Calculated properties

AlRhO3 (space group P63/mmc, #194); r2SCAN; electronic permittivity: 5.81; lowest optical vibration at Γ: 98 cm⁻¹; highest vibration at Γ, with the longitudinal shift: 774 cm⁻¹; mean frequency of the polar vibrations: 504 cm⁻¹
Li2PtP (space group R3m, #160); r2SCAN; formation energy: -0.8 eV per atom